* the reaction BCl* + H* → HCl* + B* on Ir(111): rev-vdW-DF2 (remark: this method missed its lab check; only an estimate, as no saddle converged) activation barrier from reactants adsorbed at infinite separation 1.90 eV
* reaction CuH* + H* → Cu* + H2* on Al-terminated θ-CuAl2(001): optB88-vdW//rev-vdW-DF2 (remark: the same calculation in rev-vdW-DF2 missed its lab check; the saddle is only one stage's, and another may be higher; a lower minimum lies just before the saddle; DFT didn't follow the whole path) activation barrier from reactants adsorbed at infinite separation 0.78 eV
* reaction Ru(CH2CHCHCH2)(PhEt)* + O* → Ru(CH2CHCHCH2)* + cyclo[C(CH2CH3)CH(O)CHCHCHCH]* on Ru(10-15), PhEt: ethylbenzene: optB88-vdW//rev-vdW-DF2 (remark: the same calculation in rev-vdW-DF2 missed its lab check; the path may rise further; a much lower path may exist; only an estimate, as no saddle converged) activation barrier from reactants adsorbed at infinite separation 3.22 eV
* Cl* + HI* → I* + HCl* on Mo(110): optB88-vdW//rev-vdW-DF2 (remark: the same calculation in rev-vdW-DF2 missed its lab check) activation barrier from reactants adsorbed at infinite separation 0.22 eV
* reaction Ni(iPr-amd)2* + H* → Ni(iPr-amd)* + HiPr-amd* on Ni/Si-terminated NiSi(111), HiPr-amd: N,N'-diisopropylacetamidine, iPr-amd: N,N'-diisopropylacetamidinate: rev-vdW-DF2 (remark: this method missed its lab check; the path may rise further; the barrier may be far too high, as the path may not begin at the reactant's lowest pose; only an estimate, as no saddle converged) activation barrier from reactants adsorbed at infinite separation 1.90 eV
* the reaction CH3CN* + O* → CH2CN* + OH* on Co(0001): optB88-vdW//rev-vdW-DF2 (remark: the same calculation in rev-vdW-DF2 missed its lab check) activation barrier from reactants adsorbed at infinite separation 1.37 eV
* reaction Sc(CH3)Cp2* + H* → ScCp2* + CH4* on Al/Sc-terminated Al3Sc(111): r2SCAN+rVV10//rev-vdW-DF2 (remark: the same calculation in rev-vdW-DF2 missed its lab check; the barrier may be far too high, as the path may not begin at the reactant's lowest pose) activation barrier from reactants adsorbed at infinite separation 1.45 eV
* *CH2CCHCH + *O → *CHCHCCH + *OH on Rh(111): r2SCAN+rVV10//rev-vdW-DF2 (remark: the same calculation in rev-vdW-DF2 missed its lab check; the slab's lower magnetic state isn't used) activation barrier from reactants adsorbed at infinite separation 1.53 eV
* reaction Ni(iPr-amd)2* + H* → Ni(iPr-amd)* + HiPr-amd* on Al/Ni-terminated NiAl(110), HiPr-amd: N,N'-diisopropylacetamidine, iPr-amd: N,N'-diisopropylacetamidinate: rev-vdW-DF2 (remark: this method missed its lab check; the saddle is only one stage's, and another may be higher; DFT didn't follow the whole path) activation barrier from reactants adsorbed at infinite separation 0.49 eV
* the reaction RuCl2(CO)3* + AlCl3* → RuCl(CO)3* + AlCl4* on Al-terminated RuAl(100): RPBE//rev-vdW-DF2 (remark: only an estimate, as no saddle converged) activation barrier from reactants adsorbed at infinite separation 0.52 eV
* *CHCHCCHO + *O → *CHCHCCO + *OH on Cu(111): optB88-vdW//rev-vdW-DF2 (remark: the same calculation in rev-vdW-DF2 missed its lab check) activation barrier from reactants adsorbed at infinite separation 1.45 eV
* surface step MoF5* + Si* ⟶ MoF4* + SiF* on Mo3Si(110) terminated by Si: RPBE//rev-vdW-DF2 (remark: the path may rise further; only an estimate, as no saddle converged) activation barrier from reactants adsorbed at infinite separation 0.84 eV
* SiCH3* + H* → CH4* + Si* on an Si-terminated tetragonal-phase WSi2(112) slab: optB88-vdW//rev-vdW-DF2 (remark: the same calculation in rev-vdW-DF2 missed its lab check) activation barrier from reactants adsorbed at infinite separation 2.40 eV
* the reaction TaCl* + H* → Ta* + HCl* on N-terminated ε-TaN(10-11): rev-vdW-DF2 (remark: this method missed its lab check; freeing the products takes more than this barrier; only an estimate, as no saddle converged; a reactant or product has no intact minimum) activation barrier from reactants adsorbed at infinite separation 3.62 eV
* reaction Co(tmeda)Cl2* + Si* → Co(tmeda)Cl* + SiCl* on Co/Si-terminated CoSi(100), tmeda: tetramethylethylenediamine: r2SCAN+rVV10//rev-vdW-DF2 (remark: the same calculation in rev-vdW-DF2 missed its lab check; the energy of spin polarization is rev-vdW-DF2's; the slab's lower magnetic state isn't used) activation barrier from reactants adsorbed at infinite separation 0.43 eV
* the reaction Rh(CH3CH(CH2)CH3)Cl2* + H* → RhCl2* + CH3CH(CH3)CH3* on Al/Rh-terminated RhAl(110): optB88-vdW//rev-vdW-DF2 (remark: the same calculation in rev-vdW-DF2 missed its lab check) activation barrier from reactants adsorbed at infinite separation 0.75 eV
* reaction Ti(N(CH3)2)2Cl* + Al(CH3)3Cl* → Ti(N(CH3)2)2(CH3)Cl* + Al(CH3)2Cl* on Al-terminated Al3Ti(110): optB88-vdW//rev-vdW-DF2 (remark: the same calculation in rev-vdW-DF2 missed its lab check) activation barrier from reactants adsorbed at infinite separation 1.13 eV
* MeC(NMe)2* + N2H4* → MeC(NMe)(NHMe)* + NH2NH* on Ni(111), HMe-amd: N,N'-dimethylacetamidine, Me-amd: N,N'-dimethylacetamidinate: rev-vdW-DF2 (remark: this method missed its lab check) activation barrier from reactants adsorbed at infinite separation 0.61 eV
* reaction of adsorbed TiBr4 with adsorbed AlI2 to give adsorbed AlBrI2 and adsorbed TiBr3 on Al-terminated γ-TiAl(110): rev-vdW-DF2 (remark: this method missed its lab check; further bonds break past the saddle) activation barrier from reactants adsorbed at infinite separation 0.28 eV
* reaction SiCH3* + H* → CH4* + Si* on Si-terminated hexagonal MoSi2(10-11): RPBE//rev-vdW-DF2 activation barrier from reactants adsorbed at infinite separation 2.09 eV
* the reaction Mo(NH2)F6* + H* → Mo(NH2)F5* + HF* on Mo/N-terminated β-Mo2N(001): RPBE//rev-vdW-DF2 (remark: only an estimate, as no saddle converged) activation barrier from reactants adsorbed at infinite separation 1.93 eV
* surface reaction Si3H8* + Br* → SiH3SiH2SiH2* + HBr* on the Si-terminated TaSi2(10-12) surface: RPBE//rev-vdW-DF2 activation barrier from reactants adsorbed at infinite separation 1.48 eV
* *C2H4 + *O → *CH2CH + *OH on W(110): rev-vdW-DF2 (remark: this method missed its lab check) activation barrier from reactants adsorbed at infinite separation 1.44 eV
* reaction Co(tmeda)Cl2* + Al(N(CH3)2)2* → Co(tmeda)Cl* + Al(N(CH3)2)2Cl* on Al/Co-terminated CoAl(110), tmeda: tetramethylethylenediamine: RPBE//rev-vdW-DF2 (remark: may include the slab's own magnetism; close to its periodic image, so may depend on the cell's size; only an estimate, as no saddle converged) activation barrier from reactants adsorbed at infinite separation 1.07 eV